| Crystal | Space group | Case | Functional | Remark | Ionization energy [eV] |
|---|---|---|---|---|---|
| germanium oxide (GeO2) | Cc | (010)-oriented surface, film thickness 8.9 Å | DFT (PBEsol) | doubtful: the cell isn't fully relaxed | 8.24 |